Calculations on SiGeS2Se2 in P2_1 with rVV10 yield a bulk elastic modulus of 18 GPa.
With r2SCAN, we obtain for Ta3AlC2 MAX phase (+0.5% axial strain in the [0001] direction) an electronic density of states near the Fermi level (within about 0.4 eV) of 0.167 states/eV per atom, a strain energy of 0.339 meV atom⁻¹ and a uniaxial stress (+ tensile, − compressive) of 1.707 GPa.
Calculations on RuZn3 in Pmmm with PBEsol+DMFT yield a largest long-lived d-shell local moment in the paramagnetic state of 0.318 Bohr magnetons, a maximum instantaneous local moment of a d shell of 1.424 Bohr magnetons and a ratio of the quasiparticle effective mass to the band mass of 1.345.
Calculations on CuGaC4P2N2 in Cmm2 with r²SCAN+D3(BJ)-ATM (remark: doubtful: it relaxed to a cell whose proportions differ from the given one's by over 8%) yield a harmonic average of the effective mass of holes over crystal directions of 1.994 mₑ, a highest Gamma-point phonon wavenumber of the calculated cell of 2284 cm^-1 and an excess enthalpy over a mechanical mixture of P-43m CuGaC4N4 and P-43m CuGaC4P4 of -42.07 meV atom⁻¹.
Calculations on Ga2GeSb2Te7 in P-3m1 with rVV10 yield a lowest optical phonon frequency at Γ (imaginary shown as negative) of -65.34 cm^-1.
Calculations on AuPb in P21/m with PBEsol yield an electronic density of states near the Fermi level (within about 0.2 eV) of 0.411 states/eV per atom, a Hill-averaged shear modulus G_H of 14.41 GPa, an E_Hill of 40.67 GPa, a Poisson's ratio (Voigt–Reuss–Hill average) of 0.411, a longitudinal wave speed c_L in a polycrystal of 2.579 km/s and a shear sound speed (polycrystalline) of 1.003 km/s.
With r²SCAN+rVV10, we obtain for Sn2SSeTe2 in R3m (remark: doubtful: it includes the strain energy of another functional's geometry) a heat of formation of -0.04 eV atom⁻¹.
With HSE06, we obtain for LiGaSn in Fmmm an electronic density of states near the Fermi level (within about 0.2 eV) of 0.201 states/eV per atom.